Formula & System & Functional & Remark & Result \\
\hline
hydroxylated monoclinic HfO2(-111), with 2.3 terminal OH and 2.3 bridging OH per nm² & surface Hf atom (bonded to 6 O, and to N of the adsorbate; 1.5 Å below the adsorbate-free surface's top heavy atom; one of 2 alike) beside the adsorbed product of the step O-Hf(NEtMe)3* + O → O-Hf(NEtMe)2(NMeCHMe)* + OH (earlier: Hf(NEtMe)4 binds at O-H and loses NEtMe as HNEtMe), coverage 0.76 per nm² & HSE06 ΔSCF on r2SCAN+rVV10 geometries & its lab check passed, but had no case like this; the product may have lower forms; less sure, as electrons probably drifted into a level that the hole pulls down; less sure for a transition metal in a compound & Hf 4f7/2 binding energy shift relative to the substrate peak -0.14 eV \\
bare Cu(111) & Hf atom (bonded to 4 O, and to 2 Cu of the surface) of intact adsorbed Hf(OtBu)4, coverage 0.67 per nm² & RPBE ΔSCF on r2SCAN+rVV10 geometries & not checked against measurements; less sure for a transition metal in a compound & core-level Hf 4f7/2 binding-energy shift (relative to Hf bonded to 4 O in gaseous Hf(OtBu)4, after adding the adsorbate-free surface's work function) -0.34 eV \\
clean TiN(100) surface & Hf atom (in C4H12HfN2; bonded to 2 N, and to N of the surface) of the adsorbed product of the step Hf(NMe2)3* → Hf(NMe2)2* + NMe2* (earlier: Hf(NMe2)4 dissociates at its bond to NMe2), adsorbate coverage of 0.86 per nm² & RPBE ΔSCF on r2SCAN+rVV10 geometries & not checked against measurements; the program warned about the relaxation's electronic state; the product may have lower forms; less sure for a transition metal in a compound & ΔBE Hf 4f7/2 + φ (ref. Hf bonded to 4 N in gaseous Hf(NMe2)4, φ of the adsorbate-free surface) -2.64 eV \\
chlorinated alpha-Al$_2$O$_3$ (0001) with 5.1 terminal Cl per nm² plus 5.1 bridging OH per nm² & Hf atom (in C9H24HfN3; bonded to 3 N, and to 2 Cl and O of the surface) of the adsorbed product of the step O-H* + Hf(NEtMe)4 → O-Hf(NEtMe)3* + HNEtMe, adsorbate coverage of 0.73 per nm² & r2SCAN ΔSCF on r2SCAN+rVV10 geometries & not checked against measurements; the product may have lower forms; less sure for a transition metal in a compound & hafnium 4f7/2 photoemission binding-energy shift ΔE$_b$, referenced to Hf bound to 4 N in tetrakis(ethylmethylamino)hafnium gas 3.57 eV; initial-state effect on the Hf 4f7/2 BE shift, referenced to Hf with 4 N neighbours in gas-phase tetrakis(ethylmethylamido)hafnium 4.44 eV; final-state (screening) contribution to the Hf 4f7/2 core-level shift relative to Hf bonded to 4 N in gaseous Hf(NEtMe)4 -0.87 eV \\